Simulation summary

Formula  Space group  Case  Functional  Result  measured
HfGeSi4O12  C2  -  DFT (PBEsol)  unit-cell edge length a 9.188 Å; b lattice parameter 4.895 Å; lattice constant c 11.29 Å; theoretical density 3.634 g/cc; mean nearest-neighbor separation 1.659 Å; angle between the a and c axes of the conventional cell 90.36 °  -
HfWC (hafnium tungsten carbide)  P3m1  -  PET-OMat-S (machine-learned potential)  V/N 14.2 A^3/atom  -
ScPb2SbO6  P4/mmm  at 8 GPa  revPBE  computed bandgap 2.29 eV  -
BST 50/50  Pm  pressure: 3 GPa  DFT (PBEsol)  conduction-band effective mass 0.60 m₀  -
hcp cobalt metal  -  -  DFT (PBEsol)  frequency of the lowest Γ-point optical mode (negative values denote imaginary frequencies) 161.9 cm-1  -
Nb4SiCN2  C2/m  +3% equibiaxial strain in (001)  DFT-LDA  computed bandgap 0.00 eV  -
ordered GaSe0.5S0.5  -  2D form  DFT (PBE)  frequency of the lowest Γ-point optical mode (negative values denote imaginary frequencies) 60.82 cm-1  -
C15 Al2Ca  -  -  DFT (PBE)  ΔEf -0.33 eV per atom  formation enthalpy = -100 kJ/mol